Relaxed structures from a DFT study of Si on C's site near the interface of nitrided SiO2 on 4H-SiC(11-20)

They can include metastable forms and reference structures, such as a clean host or a free molecule. Learned potentials proposed many of the starting structures, and made any amorphous part.

A periodic cell (C67H4N12O60Si108), relaxed in r2SCAN:
251
Lattice="10.6618 0 0 0 10.0772 0 0.2082 1.0451 27.3764" pbc="T T T"
Si 1.014 8.023 0.357
Si 2.597 0.255 0.465
C 2.746 2.14 0.495
Si 8.047 0.357 0.714
Si 1.005 2.92 0.65
Si 10.095 5.421 0.706
Si 6.224 7.763 0.678
C 6.333 9.633 0.669
N 0.949 9.742 0.73
Si 6.304 2.8 0.773
Si 4.629 5.207 0.778
N 4.626 6.973 0.843
N 7.896 2.112 0.9
N 6.261 4.558 0.895
N 1.009 4.688 0.911
N 10.267 7.163 0.956
Si 3.14 7.855 1.343
C 3.573 9.645 1.977
Si 0.097 0.234 2.147
Si 5.372 0.188 2.142
C 0.09 2.125 2.136
C 9.012 4.654 2.107
C 7.31 7.128 2.077
C 8.998 9.673 2.147
C 5.384 2.058 2.219
Si 3.617 2.623 2.166
Si 8.963 2.755 2.162
C 3.653 4.457 2.195
Si 7.229 5.237 2.185
Si 9.105 7.781 2.167
Si 1.961 5.193 2.334
C 2.393 6.969 2.747
Si 4.183 7.097 3.562
Si 6.381 7.814 3.614
Si 2.727 0.145 3.669
Si 8.1 0.216 3.72
C 2.719 2.04 3.714
C 8.12 2.104 3.738
Si 0.949 2.699 3.744
Si 6.32 2.666 3.748
C 6.368 4.542 3.749
Si 9.868 5.237 3.74
C 0.955 9.627 3.719
C 6.309 9.683 3.695
C 0.971 4.581 3.803
Si 4.543 4.955 3.778
C 9.896 7.136 3.756
Si 1.05 7.736 3.845
C 7.145 7.127 5.232
C 0.069 2.078 5.291
C 5.398 2.073 5.283
Si 3.597 2.65 5.301
Si 8.961 2.718 5.293
C 3.6 4.518 5.341
C 8.961 4.61 5.283
Si 1.838 5.221 5.348
Si 7.176 5.225 5.283
Si 8.953 7.749 5.282
C 8.948 9.637 5.273
C 3.592 9.682 5.295
Si 0.069 10.261 5.285
Si 5.396 10.258 5.265
C 1.768 7.124 5.456
Si 3.503 7.812 5.509
C 8.054 2.093 6.83
Si 0.936 2.71 6.846
Si 6.274 2.713 6.823
C 6.279 4.607 6.829
Si 4.495 5.218 6.848
Si 9.825 5.237 6.842
Si 6.268 7.75 6.809
C 6.273 9.637 6.811
Si 2.7 10.288 6.847
Si 8.054 10.273 6.819
C 2.703 2.082 6.857
C 0.935 4.595 6.868
C 4.5 7.12 6.915
C 9.785 7.13 6.856
Si 0.89 7.756 6.919
C 0.927 9.643 6.854
C 5.377 2.096 8.359
C 10.703 2.093 8.384
Si 3.598 2.719 8.386
Si 8.929 2.717 8.382
C 3.601 4.607 8.389
C 8.929 4.605 8.377
Si 1.821 5.236 8.398
Si 7.156 5.241 8.371
C 1.82 7.132 8.421
C 7.148 7.134 8.359
Si 3.6 7.755 8.43
Si 8.915 7.758 8.383
C 3.6 9.645 8.381
C 8.928 9.648 8.373
Si 5.38 10.277 8.354
Si 10.703 10.281 8.394
C 2.703 2.099 9.933
C 8.033 2.1 9.924
Si 0.922 2.717 9.926
Si 6.257 2.727 9.9
C 0.928 4.605 9.928
C 6.264 4.616 9.91
Si 4.489 5.245 9.922
Si 9.813 5.238 9.919
C 9.822 7.135 9.912
Si 0.939 7.759 9.938
Si 6.269 7.764 9.901
C 0.934 9.65 9.946
C 6.266 9.652 9.891
Si 2.712 10.281 9.931
Si 8.043 10.284 9.913
C 4.497 7.14 9.954
C 5.372 2.117 11.432
Si 7.141 5.255 11.449
C 7.165 7.152 11.43
Si 8.951 7.769 11.445
Si 5.386 10.292 11.425
C 10.693 2.098 11.462
Si 3.582 2.733 11.474
Si 8.91 2.715 11.477
C 3.608 4.624 11.458
C 8.913 4.609 11.464
Si 1.822 5.236 11.456
C 1.836 7.144 11.456
Si 3.617 7.768 11.485
C 3.599 9.665 11.478
C 8.928 9.661 11.457
Si 10.706 10.279 11.497
Si 0.879 2.696 13.029
Si 6.242 2.746 12.987
C 0.92 4.599 12.999
C 6.256 4.636 13.027
Si 4.471 5.264 13.016
Si 9.834 5.257 12.975
C 4.542 7.146 13.042
C 9.877 7.145 12.977
Si 0.984 7.763 13.005
Si 6.306 7.772 12.988
C 6.282 9.666 12.965
Si 2.695 10.311 13.027
Si 8.057 10.273 13.023
C 2.654 2.118 13.056
C 8.008 2.1 13.054
C 0.94 9.652 13.102
N 10.561 1.986 14.342
N 5.215 2.122 14.261
N 3.479 4.602 14.329
N 2.003 7.085 14.272
N 7.312 7.119 14.286
Si 1.869 5.348 14.433
Si 8.923 7.798 14.45
N 8.997 9.558 14.361
Si 5.341 10.437 14.385
Si 3.636 2.851 14.478
Si 7.233 5.36 14.471
Si 3.581 7.8 14.502
C 3.645 9.666 14.504
Si 8.977 2.744 14.552
C 8.985 4.647 14.56
Si 10.582 10.312 14.58
H 3.137 10.022 15.41
O 6.358 10.128 15.593
O 0.898 5.137 15.745
H 8.396 2.25 15.82
O 6.456 4.926 15.817
O 9.63 7.098 15.762
Si 9.96 5.487 15.93
O 4.185 7.302 15.924
O 3.159 2.501 16.011
O 0.416 9.897 16.102
O 4.157 4.699 17.122
Si 5.739 5.06 17.237
Si 6.395 10.029 17.175
Si 3.336 3.339 17.404
O 9.51 5.058 17.426
Si 4.64 7.6 17.441
O 5.139 9.124 17.619
O 7.778 9.359 17.609
Si 0.517 10.005 17.73
O 6.393 1.42 17.8
O 5.843 6.572 17.785
O 1.879 3.627 18.009
O 0.37 1.482 18.125
O 6.41 4.013 18.258
O 1.955 9.481 18.255
O 4.21 2.538 18.52
O 3.42 7.363 18.472
O 10.077 9.184 18.609
Si 5.818 2.587 18.729
Si 0.95 2.718 18.97
Si 9.869 5.066 19
Si 8.518 9.311 19.038
O 0.416 6.118 19.287
Si 2.752 8.56 19.327
O 10.347 3.591 19.461
O 7.871 8.053 19.822
O 8.626 5.526 19.943
O 3.959 9.375 20.025
O 8.243 10.618 19.965
O 1.913 2.253 20.175
O 6.298 2.375 20.241
O 1.787 7.979 20.492
Si 0.659 6.856 20.714
Si 8.439 6.905 20.796
Si 7.198 1.254 20.986
O 9.907 7.47 21.228
Si 4.54 9.811 21.463
O 6.115 10.223 21.492
Si 2.345 1.938 21.677
O 3.653 1.019 21.855
O 1.042 5.765 21.852
O 8.078 2.006 22.125
O 7.501 6.663 22.081
O 1.013 1.253 22.32
O 4.333 8.549 22.455
O 2.714 3.245 22.57
O 9.751 4.139 22.677
O 7.067 4.251 22.984
Si 8.387 3.304 23.056
Si 0.232 5.223 23.148
Si 6.888 5.824 23.34
O 5.339 6.313 23.585
Si 4.938 7.892 23.796
Si 0.993 0.925 23.898
O 10.204 6.417 23.959
O 6.375 8.571 24.035
Si 2.362 3.475 24.134
O 2.117 9.861 24.08
O 1.335 4.702 24.203
O 10.173 10.691 24.408
O 8.658 2.785 24.575
O 1.548 2.205 24.727
O 7.74 6.019 24.718
O 3.663 3.715 25.047
O 3.931 8.267 25.033
O 8.904 8.305 25.029
O 7.576 10.541 24.979
Si 9.156 6.714 25.131
Si 8.934 1.313 25.173
Si 7.434 8.951 25.164
Si 2.764 9.322 25.45
O 1.448 8.664 26.164
O 3.303 10.565 26.434
Si 4.09 3.981 26.578
O 9.658 6.221 26.595
O 6.913 8.375 26.574
O 9.194 1.26 26.762
O 5.634 3.445 26.811
H 0.422 3.736 26.803
O 4.163 5.604 26.81
H 6.014 11.028 27.148

A periodic cell (C67H4N12O60Si108), relaxed in r2SCAN:
251
Lattice="10.6618 0 0 0 10.0772 0 0.2082 1.0451 27.3764" pbc="T T T"
Si 2.604 0.212 0.523
C 2.707 2.138 0.494
Si 0.94 2.888 0.6
Si 9.94 5.386 0.648
Si 8.024 0.399 0.714
Si 4.591 5.279 0.729
Si 6.218 7.803 0.677
Si 0.888 7.853 0.7
C 6.314 9.678 0.681
Si 6.274 2.852 0.768
N 0.866 4.646 0.818
N 4.618 7.038 0.761
N 9.98 7.142 0.827
N 0.988 9.617 0.804
N 7.861 2.151 0.901
N 6.217 4.608 0.881
Si 3.538 7.842 1.94
C 3.591 9.727 2.04
Si 0.086 0.243 2.149
C 0.058 2.131 2.114
Si 3.572 2.703 2.149
C 3.565 4.577 2.147
C 8.946 4.667 2.106
C 1.816 7.157 2.134
C 7.264 7.164 2.102
Si 9.008 7.797 2.139
C 8.978 9.702 2.141
Si 5.383 0.262 2.169
C 5.354 2.137 2.225
Si 8.93 2.781 2.161
Si 1.817 5.269 2.164
Si 7.175 5.273 2.188
Si 2.719 0.217 3.69
Si 8.114 0.275 3.725
C 2.701 2.11 3.709
C 8.109 2.152 3.742
Si 0.931 2.755 3.709
C 6.328 4.592 3.748
C 0.948 4.653 3.731
Si 4.489 5.018 3.736
Si 9.831 5.285 3.713
Si 4.51 7.19 3.744
C 9.842 7.185 3.73
Si 0.969 7.792 3.731
Si 6.544 7.885 3.711
C 0.946 9.683 3.724
C 6.336 9.753 3.714
Si 6.306 2.723 3.753
Si 0.077 0.241 5.281
Si 5.404 0.237 5.273
C 0.069 2.137 5.273
C 5.39 2.126 5.285
Si 3.591 2.709 5.293
Si 8.958 2.767 5.287
C 3.586 4.575 5.316
C 8.954 4.654 5.27
Si 1.827 5.267 5.287
Si 7.175 5.276 5.28
C 1.779 7.17 5.322
C 7.242 7.176 5.302
Si 8.994 7.798 5.301
C 8.964 9.69 5.277
C 3.593 9.751 5.299
Si 3.5 7.887 5.501
Si 2.709 0.268 6.849
C 8.054 2.14 6.824
Si 0.94 2.763 6.827
Si 6.273 2.763 6.82
C 0.94 4.648 6.83
C 6.275 4.657 6.822
Si 4.49 5.271 6.83
Si 9.831 5.283 6.824
Si 6.284 7.797 6.817
C 0.944 9.688 6.839
C 6.281 9.684 6.813
Si 8.062 10.32 6.817
C 2.706 2.137 6.852
C 4.499 7.173 6.91
C 9.834 7.174 6.853
Si 0.924 7.798 6.856
C 5.382 2.141 8.356
C 10.71 2.137 8.367
Si 3.604 2.765 8.38
Si 8.935 2.76 8.372
C 8.936 4.649 8.363
C 3.607 4.651 8.375
Si 1.829 5.279 8.369
Si 7.161 5.285 8.364
C 1.84 7.176 8.376
C 7.163 7.177 8.361
Si 3.616 7.8 8.425
Si 8.936 7.8 8.372
C 3.61 9.691 8.379
C 8.941 9.69 8.366
Si 5.389 10.322 8.354
Si 10.716 10.321 8.381
C 2.711 2.139 9.926
C 8.041 2.139 9.915
Si 0.93 2.756 9.912
Si 6.265 2.766 9.896
C 0.936 4.646 9.905
C 6.272 4.655 9.903
Si 4.497 5.284 9.912
Si 9.821 5.277 9.906
C 4.51 7.18 9.949
C 9.835 7.173 9.902
Si 0.951 7.797 9.909
Si 6.284 7.803 9.9
C 0.945 9.688 9.932
C 6.277 9.691 9.888
Si 2.722 10.321 9.925
Si 8.054 10.322 9.906
C 10.703 2.132 11.45
C 5.38 2.151 11.429
C 3.617 4.659 11.448
Si 1.831 5.27 11.439
Si 7.149 5.289 11.444
C 1.847 7.177 11.431
C 7.177 7.185 11.429
Si 8.963 7.802 11.438
C 8.939 9.694 11.449
Si 5.397 10.326 11.421
Si 8.918 2.749 11.468
Si 3.591 2.768 11.468
C 8.922 4.643 11.453
Si 3.628 7.802 11.478
C 3.609 9.699 11.472
Si 10.716 10.312 11.484
C 8.017 2.129 13.047
Si 0.889 2.725 13.02
Si 6.25 2.774 12.986
C 0.929 4.628 12.986
C 6.264 4.664 13.023
Si 4.479 5.293 13.01
Si 9.842 5.286 12.965
C 4.552 7.175 13.037
C 9.886 7.173 12.969
Si 0.993 7.791 12.987
Si 6.317 7.8 12.987
C 6.291 9.695 12.96
Si 2.704 10.341 13.019
Si 8.068 10.301 13.018
C 2.664 2.147 13.05
C 0.949 9.68 13.086
N 10.572 2.007 14.333
N 5.223 2.146 14.263
N 3.49 4.628 14.324
N 2.011 7.109 14.254
N 7.321 7.141 14.287
Si 1.88 5.373 14.421
Si 8.934 7.82 14.448
N 9.007 9.582 14.356
Si 5.346 10.459 14.379
Si 8.988 2.768 14.544
Si 3.642 2.876 14.478
Si 7.24 5.381 14.471
Si 3.587 7.824 14.498
C 3.648 9.69 14.497
C 8.996 4.67 14.551
Si 10.596 10.331 14.568
H 3.142 10.048 15.403
O 6.351 10.12 15.587
O 0.915 5.154 15.738
H 8.407 2.274 15.812
O 6.461 4.927 15.813
O 9.64 7.111 15.759
Si 9.975 5.499 15.922
O 4.182 7.319 15.922
O 3.15 2.519 16.006
O 0.444 9.89 16.079
O 4.159 4.684 17.136
Si 5.743 5.048 17.236
Si 6.403 10.015 17.168
Si 3.34 3.323 17.42
O 9.531 5.043 17.411
Si 4.646 7.593 17.442
O 5.149 9.116 17.634
O 7.787 9.337 17.582
Si 0.535 9.971 17.711
O 6.417 1.41 17.783
O 5.849 6.562 17.776
O 0.388 1.446 18.11
O 1.901 3.583 18.077
O 6.413 3.997 18.257
O 1.962 9.436 18.254
O 4.224 2.505 18.516
O 3.433 7.334 18.476
O 10.09 9.142 18.572
Si 5.833 2.564 18.721
Si 0.948 2.657 19.001
Si 9.875 5.016 18.989
Si 8.534 9.277 19.006
O 0.431 6.048 19.302
Si 2.746 8.515 19.337
O 10.331 3.534 19.45
O 7.893 8.014 19.783
O 8.621 5.481 19.913
O 8.27 10.582 19.94
O 3.94 9.333 20.051
O 1.834 2.133 20.242
O 6.31 2.327 20.23
O 1.783 7.918 20.495
Si 0.662 6.789 20.73
Si 8.435 6.861 20.764
Si 7.212 1.197 20.961
O 9.902 7.401 21.227
Si 4.564 9.774 21.468
O 6.149 10.142 21.452
Si 2.354 1.827 21.725
O 3.742 1.026 21.858
O 1.046 5.704 21.876
O 7.462 6.631 22.022
O 8.068 1.948 22.118
O 1.158 0.987 22.436
O 4.313 8.56 22.504
O 2.649 3.171 22.584
O 9.708 4.091 22.627
O 7.02 4.214 22.91
Si 8.341 3.271 23.022
Si 0.199 5.14 23.142
Si 6.842 5.787 23.273
O 5.305 6.291 23.537
Si 4.942 7.868 23.817
O 10.183 6.344 23.947
O 6.389 8.524 24.047
Si 1.022 10.85 24.031
Si 2.337 3.389 24.158
O 1.233 4.549 24.226
O 10.141 10.726 24.421
O 1.914 9.588 24.459
O 8.589 2.794 24.558
O 7.689 5.975 24.65
O 1.663 2.058 24.783
O 3.638 3.727 25.038
O 8.903 8.252 24.983
O 7.57 10.52 24.981
Si 9.1 6.651 25.083
O 3.996 8.213 25.096
Si 8.898 1.336 25.175
Si 7.453 8.93 25.164
Si 2.841 9.174 25.714
O 9.53 6.113 26.549
Si 4.056 3.992 26.574
O 6.978 8.395 26.605
O 3.377 10.494 26.563
O 1.862 8.381 26.733
O 9.17 1.315 26.762
O 5.604 3.471 26.814
H 0.381 3.613 26.759
O 4.129 5.619 26.787
H 5.983 11.07 27.167

A periodic cell (C67H4N12O60Si108, charge +1, net moment 1 μB), relaxed in r2SCAN:
251
Lattice="10.6618 0 0 0 10.0772 0 0.2082 1.0451 27.3764" pbc="T T T"
Si 2.616 0.217 0.513
C 2.722 2.134 0.5
Si 0.949 2.883 0.6
Si 9.957 5.377 0.649
Si 8.045 0.406 0.705
Si 6.249 7.818 0.675
Si 0.915 7.858 0.699
C 6.33 9.685 0.677
Si 6.284 2.851 0.761
N 0.884 4.642 0.824
Si 4.601 5.256 0.75
N 10.022 7.136 0.846
N 1.01 9.614 0.813
N 7.87 2.154 0.9
N 6.226 4.609 0.886
N 4.641 7.036 0.851
Si 3.518 7.878 1.899
C 0.066 2.131 2.113
C 8.958 4.667 2.108
C 7.286 7.164 2.089
Si 9.032 7.803 2.139
C 3.612 9.725 2.06
C 8.989 9.703 2.138
Si 0.094 0.246 2.152
Si 5.407 0.271 2.166
C 5.363 2.139 2.221
Si 3.579 2.693 2.153
Si 8.938 2.781 2.16
C 3.572 4.568 2.158
Si 1.825 5.252 2.176
Si 7.191 5.269 2.188
C 1.848 7.15 2.172
Si 2.716 0.225 3.704
Si 8.126 0.28 3.725
C 2.704 2.11 3.709
C 8.115 2.154 3.739
Si 0.933 2.753 3.713
C 6.337 4.59 3.746
C 0.951 4.652 3.736
Si 4.496 4.988 3.744
Si 9.835 5.282 3.718
C 9.844 7.185 3.731
Si 0.96 7.8 3.749
Si 6.569 7.902 3.678
C 0.949 9.685 3.726
C 6.344 9.756 3.708
Si 6.314 2.719 3.753
Si 4.532 7.163 3.758
Si 0.076 0.245 5.287
Si 5.409 0.239 5.276
C 0.07 2.138 5.272
C 5.392 2.126 5.281
Si 3.592 2.703 5.298
Si 8.96 2.768 5.291
C 3.585 4.572 5.317
C 8.955 4.656 5.269
Si 1.824 5.262 5.295
Si 7.176 5.27 5.283
C 1.771 7.169 5.325
C 7.221 7.175 5.283
Si 8.989 7.803 5.298
C 8.964 9.69 5.275
C 3.593 9.753 5.296
Si 3.463 7.907 5.495
C 2.706 2.138 6.85
C 8.055 2.141 6.822
Si 0.938 2.763 6.833
Si 6.275 2.762 6.824
C 0.939 4.648 6.83
C 6.275 4.656 6.819
Si 4.491 5.263 6.832
Si 9.828 5.281 6.829
C 9.821 7.174 6.847
Si 6.283 7.803 6.814
C 0.942 9.689 6.838
C 6.281 9.685 6.809
Si 8.063 10.323 6.821
Si 2.706 0.272 6.858
C 4.497 7.17 6.871
Si 0.911 7.801 6.865
C 5.382 2.141 8.353
C 10.71 2.137 8.365
Si 3.605 2.765 8.385
Si 8.934 2.761 8.377
C 8.934 4.649 8.361
C 3.606 4.652 8.371
Si 1.827 5.278 8.374
Si 7.16 5.284 8.367
C 1.834 7.175 8.37
C 7.158 7.177 8.351
Si 3.606 7.803 8.416
Si 8.931 7.802 8.376
C 3.609 9.691 8.373
C 8.939 9.69 8.363
Si 5.389 10.323 8.358
Si 10.713 10.323 8.387
C 2.711 2.139 9.923
C 8.041 2.139 9.913
Si 0.93 2.757 9.916
Si 6.265 2.766 9.899
C 0.935 4.646 9.904
C 6.271 4.655 9.9
Si 4.497 5.282 9.913
Si 9.819 5.277 9.911
C 4.507 7.179 9.93
C 9.832 7.173 9.897
Si 0.948 7.798 9.912
Si 6.282 7.804 9.899
C 0.944 9.688 9.93
C 6.276 9.691 9.884
Si 2.72 10.321 9.93
Si 8.053 10.323 9.911
C 10.702 2.132 11.448
C 5.38 2.151 11.426
C 3.616 4.659 11.444
Si 1.83 5.27 11.442
Si 7.149 5.289 11.446
C 1.845 7.177 11.427
C 7.175 7.185 11.422
Si 8.961 7.803 11.439
C 8.938 9.694 11.447
Si 5.396 10.327 11.424
Si 8.918 2.749 11.473
Si 3.591 2.768 11.471
C 8.922 4.643 11.451
Si 3.625 7.803 11.474
C 3.609 9.699 11.467
Si 10.715 10.312 11.489
C 2.664 2.148 13.048
C 8.018 2.129 13.046
Si 0.889 2.725 13.023
Si 6.25 2.775 12.988
C 0.929 4.629 12.983
C 6.264 4.664 13.02
Si 4.48 5.293 13.01
Si 9.842 5.286 12.968
C 4.55 7.176 13.027
C 9.885 7.174 12.966
Si 0.991 7.792 12.988
Si 6.316 7.801 12.986
C 6.29 9.695 12.957
Si 2.703 10.341 13.021
Si 8.067 10.302 13.021
C 0.948 9.68 13.083
N 2.012 7.109 14.248
N 10.571 2.007 14.331
N 5.223 2.145 14.259
N 3.49 4.628 14.319
N 7.321 7.141 14.281
Si 1.88 5.374 14.422
Si 8.933 7.82 14.449
N 9.007 9.582 14.353
Si 5.346 10.46 14.382
Si 8.988 2.769 14.548
Si 3.643 2.876 14.481
C 8.996 4.671 14.55
Si 7.239 5.381 14.473
Si 3.587 7.825 14.495
C 3.649 9.69 14.494
Si 10.596 10.331 14.571
H 3.142 10.046 15.402
O 6.355 10.12 15.584
O 0.914 5.154 15.735
H 8.405 2.272 15.812
O 6.457 4.924 15.809
O 9.641 7.111 15.755
Si 9.975 5.5 15.925
O 4.187 7.315 15.913
O 3.149 2.518 16.005
O 0.446 9.887 16.077
O 4.159 4.682 17.132
Si 5.742 5.046 17.236
Si 6.403 10.014 17.168
Si 3.339 3.321 17.422
O 9.53 5.044 17.411
Si 4.647 7.591 17.437
O 5.145 9.115 17.625
O 7.785 9.332 17.582
Si 0.536 9.967 17.711
O 6.417 1.408 17.782
O 5.85 6.562 17.77
O 0.385 1.442 18.106
O 1.899 3.579 18.075
O 6.414 3.996 18.255
O 1.964 9.436 18.254
O 4.225 2.504 18.517
O 3.432 7.33 18.468
O 10.091 9.135 18.569
Si 5.834 2.562 18.72
Si 0.943 2.654 18.997
Si 9.873 5.012 18.99
Si 8.536 9.273 19.005
O 0.432 6.041 19.305
Si 2.747 8.51 19.332
O 10.325 3.529 19.448
O 7.895 8.014 19.788
O 8.619 5.478 19.913
O 8.275 10.58 19.939
O 3.943 9.325 20.049
O 1.826 2.131 20.243
O 6.314 2.326 20.23
O 1.787 7.914 20.494
Si 0.665 6.786 20.728
Si 8.439 6.858 20.762
Si 7.216 1.195 20.956
O 9.905 7.393 21.232
Si 4.568 9.777 21.46
O 6.153 10.139 21.452
Si 2.359 1.825 21.717
O 3.749 1.03 21.851
O 1.052 5.706 21.883
O 7.469 6.625 22.028
O 8.069 1.944 22.121
O 1.172 0.976 22.441
O 4.309 8.572 22.512
O 2.647 3.167 22.586
O 9.701 4.101 22.63
O 7.017 4.208 22.926
Si 8.341 3.268 23.019
Si 0.198 5.144 23.14
Si 6.848 5.784 23.273
O 5.312 6.294 23.546
Si 4.958 7.874 23.806
O 10.193 6.35 23.959
O 6.409 8.531 24.025
Si 1.031 10.845 24.032
Si 2.332 3.386 24.153
O 1.22 4.537 24.232
O 10.15 10.715 24.426
O 1.913 9.578 24.483
O 8.598 2.79 24.558
O 7.692 5.978 24.657
O 1.678 2.048 24.793
O 3.629 3.738 25.042
O 8.906 8.251 25.029
O 7.576 10.52 25.01
Si 9.104 6.647 25.086
O 4.033 8.223 25.111
Si 8.91 1.335 25.171
Si 7.452 8.928 25.159
Si 2.867 9.173 25.709
Si 4.063 3.997 26.566
O 9.536 6.113 26.56
O 6.919 8.387 26.588
O 3.405 10.488 26.577
O 9.194 1.321 26.762
O 5.611 3.478 26.811
H 0.397 3.614 26.755
O 4.131 5.626 26.804
O 1.923 8.373 26.765
H 6.005 11.074 27.158
